DFT results

1. (100) Sr3Zn2Sn2 surface (space group Immm, No. 71), 11.4 Å film: PBEsol surface formation energy 0.85 J/m2
2. (11-20) Ba2TlPCl2 surface (space group P-6m2, No. 187), 8.9 Å film: PBE0@PBE theoretical energy band gap 1.89 eV
3. RbK2Bi (space group P-6m2, No. 187), barium-on-potassium substitution (Ba_K) (next to 3 Bi and 6 K), 1 in 12: AM05 (remark: doubtful) M_tot per cell 0.000 μB, maximum local spin moment 0.000 μB
4. TiPdGe (space group P6_3mc, No. 186): HSE06 theoretical energy band gap 0.00 eV
5. (311) L12 TiPt3 surface (space group Pm-3m, No. 221), 5.9 Å film: PET-MAD-S 1.6 (machine-learned potential) surface formation energy 2.30 J/m2
6. In2GaPAs2 (space group P1, No. 1), silicon-on-phosphorus substitution (Si_P), 1 in 6: PBEsol theoretical HOMO-LUMO energy gap ΔE_HL 0.000 eV
7. Pb4AsI5 (space group C2/m): PET-MAD-S 1.6+D3(BJ) (machine-learned potential) volume per atom 38.6 Å³ per atom
8. Mo3Cu (space group Pm-3n, No. 223): r²SCAN mean density of states in a window of roughly ±0.4 eV centred on E_F 0.802 states/eV per atom, shear modulus (VRH average) 102.9 GPa, Hill Young's modulus E_H 271.8 GPa, second-order elastic constant C11 468.6 GPa, second-order elastic constant C12 143.4 GPa, second-order elastic constant C44 75.15 GPa
9. (100) Pd4Au7 surface (space group P-1, No. 2), 9.6 Å film: PBEsol theoretical energy band gap 0.00 eV
10. Nb3Pd (space group Pm-3n, No. 223): PBEsol mean density of states in a window of roughly ±0.4 eV centred on E_F 1.112 states/eV per atom
11. Hf2Si (space group I4/mcm), Lu substituting for Hf, 1 in 16: HSE06 substitution energy 0.79 eV
12. (001) VCu2 surface (space group I4/mmm, No. 139), 11.3 Å film: AM05 (remark: doubtful: it includes the strain energy of another functional's geometry) surface formation energy 2.24 J/m2
13. (110) Zr2CrZn surface (space group P4/mmm, No. 123), 6.9 Å film: HSE06 net magnetic moment μ 0.50 Bohr magnetons per atom
14. MnCl2Br2 (space group P-1, No. 2), bismuth-on-manganese substitution (Bi_Mn), 1 in 6: evGW0@r2SCAN (remark: doubtful) theoretical maximum gap around the Fermi energy 1.407 eV, theoretical HOMO-LUMO energy gap ΔE_HL 1.407 eV
15. ScIn2S4 (space group Imma), Al substituting for In (4-fold site), 1 in 8: r²SCAN substitution energy -1.02 eV
16. ordered InP0.75As0.25 (space group R3m, No. 160): HSE12 theoretical energy band gap 1.26 eV